{"formula": "Sb2RuFeO6", "sg": "C2/m", "case": "at 20 GPa", "xc": "GGA-PBE", "remark": "doubtful", "total magnetic moment per atom [μB/atom]": 0.28}
{"formula": "nitratine (sodium nitrate)", "sg": "R-3c, rhombohedral", "case": "biaxially strained by -1.5% in the (11-20) plane", "xc": "PET-OMAD-S (machine-learned potential)", "E_strain [meV per atom]": 0.993, "average in-plane stress (tensile positive) [GPa]": -0.866}
{"formula": "germanium", "case": "freestanding sheet", "xc": "GFN1-xTB (tight binding)", "lowest optical phonon frequency at Γ (imaginary shown as negative) [1/cm]": -85.67}
{"formula": "Sc2YGa2N5", "sg": "R3m", "xc": "PET-OMat-S (machine-learned potential)", "B0 [GPa]": 181}
{"formula": "tetragonal Cs2PdI6", "sg": "I4/mmm, tetragonal", "xc": "PET-OMat-S (machine-learned potential)", "ΔEf [eV/atom]": -0.93}
{"formula": "triclinic sodium manganese dioxide", "sg": "P-1, triclinic", "case": "uniaxial [001] strain of +1%", "xc": "HSE03", "total magnetic moment per atom [μB/atom]": 0.00}
{"formula": "hexagonal In2GaAlS6", "sg": "P-6m2, hexagonal", "xc": "GGA-PBE", "calculated density [g/cm³]": 4.016, "avg. NN distance rNN [Å]": 2.461, "lattice parameter a [Å]": 3.997, "c [Å]": 15.50, "average distance from the S site to the atoms in its nearest-neighbour shell [Å]": 2.497}
{"formula": "monoclinic Zr2TiGeO8", "sg": "Cm, monoclinic", "case": "biaxially strained by +3% in the (100) plane", "xc": "r²SCAN", "longest Ti–neighbour distance in the first coordination sphere [Å]": 2.469, "strain perpendicular to the (100) plane [%]": -2.745}
{"formula": "rhombohedral YInGa2O6", "sg": "R3, rhombohedral", "xc": "r²SCAN", "calculated minimum direct band gap [eV]": 2.951}
{"formula": "tetragonal CrTi3MoN5", "sg": "I4mm, tetragonal", "xc": "AM05", "remark": "not the ground state", "total magnetic moment per atom [μB/atom]": 0.21}
{"formula": "NbRuCoAl", "sg": "P4mm", "xc": "GGA-PBE", "lowest optical phonon frequency at Γ (imaginary shown as negative) [1/cm]": 154.2}
{"formula": "Hf3ZrCAs3", "sg": "Amm2", "xc": "PET-OMAD-S (machine-learned potential)", "ΔEf [eV/atom]": -0.97}